{"compound": "TiHf2Te6", "space_group": "P-3m1", "system": "point defect Vac_Te^× (site 2 of 3), 36-atom host supercell", "method": "HSE06+D3(BJ)", "remark": "doubtful: the k-mesh, or the interpolation on it, may be too coarse", "density of states within about 0.4 eV of the Fermi level [states/eV per atom]": 0.206}
{"compound": "Sn3Se4S2", "space_group": "Cm", "method": "r2SCAN+D3(BJ)", "mean distance from S to its 3 nearest neighbours [Å]": 2.600, "mean distance from Se to its 3 nearest neighbours [Å]": 2.698}
{"compound": "PtB", "space_group": "R-3m", "system": "point defect Pd_Pt, 1 out of 14", "method": "HSE06", "substitution energy [eV]": 0.27}
{"compound": "BaSrPd2Zn2", "space_group": "P-3m1", "method": "r²SCAN", "lattice constant a [Å]": 4.427, "lattice constant c [Å]": 8.949}
{"compound": "Ag6YMg", "space_group": "C2/m", "system": "point defect Hf_Y, 1 out of 4", "method": "GAM", "remark": "doubtful: it includes the strain energy of another functional's geometry", "substitution energy [eV]": 1.14}
{"compound": "LiRbSiF6", "space_group": "P312", "system": "point defect Vac_F^×, 27-atom host supercell", "method": "DD-r2SCANH", "calculated widest gap near the Fermi level [eV]": 7.080, "calculated gap between filled and empty levels [eV]": 5.898, "net spin moment of the cell [μB]": 1, "largest spin moment on one atom [μB]": 0.236}
{"compound": "Sr2Pt4Si3", "space_group": "I-4m2", "system": "(100) surface, 6.2 Å film", "method": "r2SCAN+D3(BJ)-ATM", "density of states within about 0.2 eV of the Fermi level [states/eV per atom]": 0.587}
{"compound": "La2OS2", "space_group": "Ibam", "system": "neutral O vacancy, 30-atom cell", "method": "HSE06", "remark": "doubtful: the moment doesn't fit the electron count, so bands are partly filled on this k-mesh", "calculated widest gap near the Fermi level [eV]": 1.851, "calculated gap between filled and empty levels [eV]": 0.000, "net spin moment of the cell [μB]": 1, "largest spin moment on one atom [μB]": 0.073}